Simulation summary

crystal & space group & case & theory & remark & E$_{form}$ [eV atom⁻¹] \\
\hline
tetragonal Sc-Cu-Au-Ag compound Sc$_4$CuAuAg$_6$ & I4mm & - & DFT-PBEsol & - & -0.39 \\
monoclinic Hf$_2$TaSe$_4$Te$_2$ & C2/m & free-standing 2D crystal, 1 layer & HSE06+D3(BJ) & doubtful: it includes the strain energy of another functional's geometry & -0.91 \\
monoclinic Ag$_6$P$_2$TeS$_7$ & Pm & - & DFT-r2SCAN & - & -0.23 \\
InGaAl6P4As4 & Imm2 & - & DFT-PBEsol & - & -0.43 \\